DFT results

Q: What does r²SCAN+rVV10 give for a single Au adatom on Pt(111) under 3% of biaxial compression (remark: the program warned about an electronic state)?
A: The energy of the hcp hollow relative to the fcc hollow is 0.078 eV.